{"formula": "NH2NH adsorbed on Ru(0001) with an O precoverage of 5.9 nm⁻²", "case": "1.02 nm² cell", "xc": "rev-vdW-DF2", "sum of net atomic Bader charges over the adsorbate [e]": -0.15, "work function change upon adsorption, ΔΦ [eV]": -1.09, "highest harmonic wavenumber of the adsorbate [cm^-1]": 3366}
{"formula": "surface dissociation step CH3CH2CH2CH3* + * → CH3CH2CH2CH2* + H* on Al/Ir-terminated IrAl(110)", "xc": "r2SCAN+rVV10//rev-vdW-DF2", "remark": "not checked against measurements", "reaction energy with each species adsorbed separately [eV]": -0.22}
{"formula": "the gas-phase dissociative electron attachment e⁻ + AlMe2(NCO) → AlMe(NCO)⁻ + CH3", "xc": "PBE0-D3(BJ)//ωB97X-D3(BJ)", "remark": "not checked against measurements", "E_th (thermochemical, 0 K) [eV]": 1.99}
{"formula": "reaction AlH3(N(CH3)3)* → AlH3* + N(CH3)3* on Al/Ni-terminated NiAl(110) precovered with 22.4 Ni per nm²", "case": "0.94 nm² cell", "xc": "optB88-vdW//rev-vdW-DF2", "remark": "the same calculation in rev-vdW-DF2 missed its lab check on clean surfaces' barriers; the barrier may be far too high, as the path may not begin at the reactant's lowest pose; only an estimate, as no saddle converged", "apparent activation barrier, referenced to the gas-phase reactant [eV]": -1.98}